Simulation summary

Formula  Space group  System  Theory  Remark  Result
Fe3GaC  Pm-3m  no spin  WC  doubtful: it includes the strain energy of another functional's geometry  ΔE relative to the FM-initialized calculation 73.07 meV per Fe atom
tetragonal barium scandium tin oxide (BaSc2SnO6)  P4/mmm, tetragonal  -  DFT (PBEsol)  -  crystal density 5.449 g cm⁻³; average nearest-neighbor distance ⟨dNN⟩ 2.179 Å; a-axis length 4.079 Å; c-axis length 8.095 Å; average distance from the Sc site to its 6 nearest neighbors 2.041 Å